compound & case & theory & result \\
\hline
Al(Me-amd) adsorbed on Ru(10-15) & Me-amd: N,N'-dimethylacetamidinate & rev-vdW-DF2 & shortest adsorbate-to-substrate Al–Ru bond distance 2.52 angstrom; shortest adsorbate-to-substrate N–Ru bond distance 2.07 angstrom; shortest adsorbate-to-substrate C–Ru bond distance 2.26 angstrom; longest intra-adsorbate Al-N bond length 2.03 angstrom; longest intra-adsorbate C-N bond length 1.47 angstrom; d_Al–C of the adsorbed species 2.48 angstrom \\
Al(CH3)F2 adsorbed on Al-terminated RuAl(100) & - & rev-vdW-DF2 & shortest adsorbate-to-substrate Al–Ru bond distance 2.59 angstrom; d_min(Al_ads-Al_surf) 2.70 angstrom; shortest adsorbate-to-substrate F–Al bond distance 1.88 angstrom; d_Al–C of the adsorbed species 1.96 angstrom; d_C–H of the adsorbed species 1.10 angstrom; d_Al–F of the adsorbed species 1.84 angstrom \\